| crystal | symmetry | system | theory | mean NN distance [angstrom] | mean distance between the palladium site and the 12 closest atoms [angstrom] |
|---|---|---|---|---|---|
| orthorhombic Pd2NiSn | Pmmn | in the unit cell of Ag2NiSn | GGA-PBEsol | 2.740 | 2.837 |